Computed values

Calculations on Mg2GeSiN4 (P21) with PBEsol yield a mean atomic volume of 11.2 Å3/atom.
With PBE+D3(BJ), we obtain for the (110) surface of CuSe2 (Pnnm) (7.9 Å film) a N(E) within ~0.2 eV of E_F of 0.491 states/eV per atom.
Calculations on a neutral S vacancy in a sheet of NbS2 (36-atom cell, S-rich) with PET-OMAD-S (machine-learned potential) yield an E_form of 1.80 eV.
Calculations on substitutional aluminum on the silicon site (site 5 of 5) in PbGeSi₁₄ (P4̄2m) (1 of 28 replaced) with PBEsol (remark: doubtful) yield a net spin magnetisation per cell of 0.002 Bohr magnetons and a maximum local spin moment of 0.000 Bohr magnetons.
Calculations on InAlPAs (R3m) with PBE yield a mean atomic volume of 24.8 Å3/atom.
With r2SCAN+rVV10, we obtain for a sheet of ordered MoS₀.₅Se₁.₅ (C2/m) (layer count 2) an electron affinity (EA) of 3.95 eV.
Calculations on InGaNAs (P3m1) with LDA (remark: doubtful: it includes the strain energy of another functional's geometry) yield an E_form of -0.14 eV atom⁻¹.
Calculations on a neutral Se vacancy in antifluorite Li2Se (Fm-3m) (48-atom cell, Se-rich) with PBE+D3(BJ) (remark: doubtful: it includes the strain energy of another functional's geometry) yield an E_form of 4.84 eV.
With PBE, we obtain for HfVB4 (Immm) an E_form of -0.79 eV atom⁻¹.
Calculations on a sheet of Ti2N2ClBr (R3m) (1 layer) with PET-OMat-S+D3(BJ) (machine-learned potential) yield an energy of cleavage of 0.35 J m-2.
With LDA, we obtain for neutral fluorine at an interstitial site in NiSi₃P₄ (I4̄2m) (32-atom host supercell, chemical potentials taken from the elemental phases) (remark: doubtful: it includes the strain energy of another functional's geometry) an E_form of -1.07 eV.
Calculations on a (101̄0) slab of cobalt(III) fluoride (R3̄c) (t_film = 5.9 Å) with PBE (remark: not the ground state) yield a maximum local spin moment of 2.850 Bohr magnetons.
Calculations on a (0 0 1) slab of PdNiSi₂ (P2₁/m) (t_film = 11.9 Å) with r2SCAN yield a computed bandgap energy of 0.00 eV.
With AM05, we obtain for a (0 0 1) slab of Fe₄Co (I4/mmm) (t_film = 21.4 Å) a work function Φ of 3.45 eV.
Calculations on substitutional carbon on the germanium site (site 5 of 5) in ordered Sn₀.₁Si₀.₄Ge₀.₅ (Cm) (1 of 15 replaced) with PBEsol yield a computed energy gap between occupied and unoccupied states of 0.173 eV.
With PBEsol, we obtain for Ge substituting for B (site 1 of 4) in AlGaB4N6 (Pm) (1 in 8) (remark: doubtful) a net spin magnetisation per cell of 0.440 Bohr magnetons and a maximum local spin moment of 0.036 Bohr magnetons.
With SCAN, we obtain for InAlS3 (R3c) an electron band mass of 0.16 m_e.
Calculations on Co substituting for Fe (4-fold site) in Fe3O4 (I41/amd) (1 in 12) with r2SCAN yield a substitutional energy of 0.64 eV.
Calculations on a neutral sulfur-site vacancy in ordered ZnS₀.₅Se₀.₅ (P4̄m2) (32-atom host supercell, chemical potentials taken from the elemental phases) with PBEsol yield an E_form of 3.73 eV.
With PW91, we obtain for substitutional platinum in fcc gold (1 of 27 replaced) (remark: doubtful) a N(E) within ~0.4 eV of E_F of 0.222 states/eV per atom.
In experiments on bulk C (diamond, Fd-3m), the smallest direct gap is 7.3 eV (298 K). With PBE, we obtain for a (101̄1) slab of lonsdaleite (carbon) (P6₃/mmc) (6.8 Å layer with hydrogen surface passivation) a computed direct gap E_g,dir of 2.675 eV.
With PBEsol, we obtain for TiGeSi (F222) a lattice parameter a of 4.880 Å, a length of lattice vector b of 8.365 Å, a cell length c of 8.629 Å, a calculated density of 5.604 g/cc, a mean nearest-neighbour (NN) spacing of 2.573 Å and a minimum distance between any two atoms of 2.572 Å.
With PBEsol, we obtain for Fe₅Co₄Ni (P4/mmm) a lattice parameter a of 2.800 Å, a cell length c of 14.03 Å, a calculated density of 8.658 g/cc, a mean nearest-neighbour (NN) spacing of 2.423 Å and a minimum distance between any two atoms of 2.415 Å.
With r2SCAN+D3(BJ), we obtain for a sheet of CdI2-type hafnium diselenide (layer count 2) an ionisation energy of 5.88 eV.